DFT results

Compound	Symmetry	Case	Theory	Result
ordered Hg₀.₅Zn₀.₅S₀.₅Se₀.₅	#160	uniaxially strained by -2.4% along [0001]	PBE	strain energy per atom 3.578 meV/atom; uniaxial tensile stress (negative in compression) -1.778 GPa
CrFe3O6	R3	-1% biaxial strain in the (0001) plane	PET-OMat-S (machine-learned potential)	strain energy per atom 2.302 meV/atom; mean in-plane stress (negative in compression) -3.486 GPa
ordered W₀.₅Mo₀.₅O₃	#4	+2.25% shear deformation between [100] and [010]	WC	strain energy per atom 1.167 meV/atom; σ_shear 1.252 GPa
Cd2STe	P-4m2	+1.5% biaxial strain in the (110) plane	PBE	strain energy per atom 1.517 meV/atom; mean in-plane stress (negative in compression) 0.609 GPa
titanium ruthenium oxide TiRu₃O₈	#12	uniaxially strained by -3% along [001], zero transverse strain	GFN1-xTB (tight binding)	strain energy per atom 4.988 meV/atom; uniaxial tensile stress (negative in compression) -6.482 GPa
Sc2Ge2Te5	P-3m1	+2.4% biaxial strain in the (0001) plane, other dimensions held	rev-vdW-DF2	strain energy per atom 9.082 meV/atom; mean in-plane stress (negative in compression) 2.070 GPa
Sc2InN3	I4/mmm	-0.75% uniaxial strain along [001]	SevenNet-0 (machine-learned potential)	strain energy per atom 0.536 meV/atom; uniaxial tensile stress (negative in compression) -1.928 GPa
WSSe	-	2D sheet, in-plane ε_xx = ε_yy = +1%	PBE	strain energy per atom 2.724 meV/atom; avg. in-plane σ_2D (tension > 0) 1.529 N/m